## Si dangling bond backed by three C near the nitrided SiO2/4H-SiC interface on the polar faces, 0.7 Å into the 4H-SiC from interface 1, the Si face, (0001), of 4H-SiC against nitrided SiO2, total charge 0, reaction: Si• + H2 → Si-H + H
r2SCAN results
remark: one path at one site in one model; a doubtful saddle; no saddle lies above both ends; the same calculation in HSE06 missed its lab check
energy at the top of the minimum-energy path relative to the unreacted neutral dangling bond and isolated H2: 0.76 eV

## free-standing (100) slab of monoclinic (P21/c) HfO2 with 6 cation layers, per face and per 27 Å² cell: 1 O exchanged, each for 2 Cl
r²SCAN+rVV10 results
remark: not checked against measurements
separation of cation layers 1 and 2 (layer 1 outermost, mean of the two faces): 2.330 Å
separation of cation layers 2 and 3 (layer 1 outermost, mean of the two faces): 2.780 Å
separation of cation layers 3 and 4 (layer 1 outermost, mean of the two faces): 2.238 Å

## reaction Ti(CH3CH(CH3)O)2(NH3)* → Ti(CH3CH(CH3)O)(NH3)* + CH3CH(CH3)O* on N/Ti-terminated TiN(100)
harmonic transition-state theory on RPBE//rev-vdW-DF2 results
log10(k_f/s⁻¹) at 200 °C: -1.4
log10(k_f/s⁻¹) at 300 °C: 0.9
log10(k_f/s⁻¹) at 400 °C: 2.6
log10 k_b (s⁻¹ per site, unit coverages) at 300 °C: 11.2

## the gas-phase dissociative ionization e⁻ + AgH → Ag⁺ + H + 2 e⁻
PBE0-D3(BJ)//ωB97X-D3(BJ) results
remark: not checked against measurements
thermochemical reaction threshold ΔE(0 K): 9.80 eV